{"compound": "*WO(OH) → *WO₂ + *H over W(110)", "method": "r²SCAN+rVV10//rev-vdW-DF2", "remark": "the same calculation in rev-vdW-DF2 missed its lab check", "activation energy (E_a) relative to the adsorbed reactant state [eV]": 0.75}
{"compound": "Mo 3-atom cluster supported on TiN(111) with a complete F layer occupying the next layer of N sites", "method": "r²SCAN+rVV10", "remark": "an idealized termination; this method missed its lab check; reactions weren't searched for, so a lower one may exist", "ΔE (surface-bond-breaking vs lowest-energy intact configuration) [eV]": -2.99}